Simulation summary

With r2SCAN+rVV10, we obtain for monoclinic Tl$_{2}$CeSb$_{2}$Se$_{6}$ (C2/m) an electric field gradient V$_{zz}$ at Tl of -6.85 ×10²¹ V/m², an electric field gradient asymmetry η at the thallium nucleus of 0.20, an electric field gradient V$_{zz}$ at Sb of -2.52 ×10²¹ V/m², an electric field gradient asymmetry η at the antimony nucleus of 0.04, a Sb quadrupolar coupling magnitude of 33.1 MHz and a highest nuclear quadrupole resonance frequency of antimony of 9.92 MHz. With r2SCAN+U shifted to the HSE06 gap, we obtain for orthorhombic manganese dioxide (MnO$_{2}$) (Pbcn) a n$_{a}$(589 nm) of 3.10, a refractive index n$_{b}$ at 589 nm of 3.18 and a refractive index at 589 nm for light polarized along c of 3.13. Experimentally, MnO2 (phase not stated) has a refractive index of 2.25 (at 589 nm) and a refractive index of 2.4. With DFT (r2SCAN), we obtain for trigonal AgMoTeO$_{6}$ (P$\bar{3}$1c) a net magnetization of 0.00 μ_B/atom. Calculations on tetragonal spinel cobalt manganite with hybrid DFT (HSE06) yield a magnitude of the largest Mn magnetic moment within atomic spheres of 3.32 Bohr magnetons and a magnitude of the largest Co magnetic moment within atomic spheres of 2.53 Bohr magnetons. Calculations on orthorhombic BaEr$_{2}$Se$_{4}$ (Pnma) with r2SCAN+rVV10 (remark: 4f levels left out) yield a linear pressure coefficient of E$_{g}$ of -48.1 meV/GPa, a calculated volume deformation potential of the band gap a$_{V}$ of 2.86 eV, a calculated direct-gap volume deformation potential a$_{V}$ of 2.86 eV and a bulk modulus under hydrostatic loading of 59.3 GPa. Calculations on La2Pd2GeBi (P-6m2) with DFT (r2SCAN) yield a worst-axis ρ$_{0λ}$ of 63.7 ×10⁻¹⁶ Ω m². Calculations on tetragonal BaPtAgSn$_{2}$ (P4/nmm) with DFT (r2SCAN) yield an ε$_{2}$ at 0.5 eV excluding the intraband (Drude) term of 48, an ε$_{2}$ at 0.75 eV excluding the intraband (Drude) term of 28, an ε$_{2}$ at 1 eV excluding the intraband (Drude) term of 25, an ε$_{2}$ at 1.25 eV excluding the intraband (Drude) term of 21, an ε$_{2}$ at 1.5 eV excluding the intraband (Drude) term of 19 and an ε$_{2}$ at 2 eV excluding the intraband (Drude) term of 13. With DFT (r2SCAN), we obtain for orthorhombic CrThSe$_{3}$ (Pnma) a mean Bader atomic volume of chromium of 12.2 Å3, a mean Bader atomic volume of thorium of 21.4 Å3 and a mean Bader atomic volume of selenium of 28.5 Å3. With DFT (r2SCAN), we obtain for NaAgHfF6 (P-31c) an energy above hull (E$_{hull}$) of 53 meV per atom, a cohesive energy E$_{c}$ of 4.92 eV atom⁻¹, a volumetric mass density of 5.08 g/cc and an E$_{form}$ (SOC) of -3.182 eV atom⁻¹. With r2SCAN shifted to the HSE06 gap, we obtain for monoclinic tin(IV) pyrophosphate (SnP$_{2}$O$_{7}$) (P2$_{1}$/c) a 589 nm refractive index for polarization 39° off the c-axis of 1.59, a n(589 nm) at 14° from the a axis of 1.60 and a refractive index n$_{b}$ at 589 nm of 1.60. With r2SCAN+rVV10, we obtain for orthorhombic BaNiSb$_{2}$ (Cmcm) a second-order elastic constant C$_{11}$ of 88.9 GPa, a second-order elastic constant C$_{12}$ of 38.1 GPa, a second-order elastic constant C$_{13}$ of 48.1 GPa, a second-order elastic constant C$_{22}$ of 112 GPa, a second-order elastic constant C$_{23}$ of 45.9 GPa and a second-order elastic constant C$_{33}$ of 106 GPa. With DFT (r2SCAN), we obtain for orthorhombic ordered K$_{0.4}$Li$_{0.6}$F (Amm2) a calculated electronic band gap of 7.19 eV.